La2RuScO6 (Fm-3m)
functional: LDA
density: 7.092 g/cm³
mean distance to the nearest neighbour: 2.116 Å
lattice constant a: 7.867 Å
mean distance from the Sc site to its 6 nearest neighbours: 1.989 Å

Y$_{2}$ScAlO$_{6}$ (P4/mmm, no. 123)
functional: r2SCAN
density: 5.060 g/cm³
mean distance to the nearest neighbour: 2.031 Å
lattice constant a: 3.864 Å
lattice constant c: 7.601 Å
mean distance from the Y site to its 12 nearest neighbours: 2.718 Å

LiAg7 (Fm-3m)
functional: PBEsol
density: 9.664 g/cm³
mean distance to the nearest neighbour: 2.850 Å
lattice constant a: 8.061 Å
mean distance from the Ag site to its 12 nearest neighbours: 2.850 Å

PbO-type FeTe
functional: rVV10
remark: doubtful: the cells may be in different spin or electronic states, so their differences needn't come from the stated change
density: 6.820 g/cm³
mean distance to the nearest neighbour: 2.597 Å
lattice constant a: 3.660 Å
lattice constant c: 6.667 Å
mean distance from the Te site to its 4 nearest neighbours: 2.606 Å
lab value: density 6.8 g/cm³ (tetragonal, 298 K), a = 3.821, c = 6.269 Å (tetragonal)

NaCl-type HgS
functional: PBEsol
density: 9.474 g/cm³
mean distance to the nearest neighbour: 2.732 Å
lattice constant a: 5.464 Å
mean distance from the Hg site to its 6 nearest neighbours: 2.732 Å
lab value: HgS (phase not stated): density 8.1 g/cm³ (given as specific gravity)

ZrWGe2Si2 (Amm2)
functional: r2SCAN
density: 8.429 g/cm³
mean distance to the nearest neighbour: 2.733 Å
lattice constant a: 4.729 Å
lattice constant b: 4.743 Å
lattice constant c: 8.371 Å
mean distance from the Zr site to its 10 nearest neighbours: 2.757 Å

Nb$_{2}$HfCN$_{2}$ (I4/mmm, no. 139)
functional: PBE
density: 9.898 g/cm³
mean distance to the nearest neighbour: 2.223 Å
lattice constant a: 3.183 Å
lattice constant c: 13.39 Å
mean distance from the Nb site to its 6 nearest neighbours: 2.244 Å

MnVBi$_{2}$ (P$\bar{3}$m1, no. 164)
functional: PBE
density: 9.451 g/cm³
mean distance to the nearest neighbour: 2.852 Å
lattice constant a: 4.199 Å
lattice constant c: 6.026 Å
mean distance from the Bi site to its 6 nearest neighbours: 2.855 Å

PbMgSSe (P3m1, no. 156)
functional: PBEsol
density: 4.735 g/cm³
mean distance to the nearest neighbour: 2.574 Å
lattice constant a: 4.271 Å
lattice constant c: 7.604 Å
mean distance from the Mg site to its 4 nearest neighbours: 2.557 Å

GeBi$_{2}$Sb$_{2}$Se$_{7}$ (P3m1, no. 156)
functional: rVV10
density: 6.321 g/cm³
mean distance to the nearest neighbour: 2.895 Å
lattice constant a: 4.160 Å
lattice constant c: 22.56 Å
mean distance from the Se site to its first shell of neighbours: 2.968 Å

Cd$_{2}$HgZnSe$_{4}$ (Cm, no. 8)
functional: PBEsol
density: 6.698 g/cm³
mean distance to the nearest neighbour: 2.537 Å
lattice constant a: 26.98 Å
lattice constant b: 3.992 Å
lattice constant c: 7.427 Å
β of the conventional cell: 90.26 °

KScZr$_{2}$O$_{6}$ (P4/mmm, no. 123)
functional: r2SCAN
density: 4.462 g/cm³
mean distance to the nearest neighbour: 2.184 Å
lattice constant a: 4.054 Å
lattice constant c: 8.209 Å
mean distance from the Zr site to its 6 nearest neighbours: 2.058 Å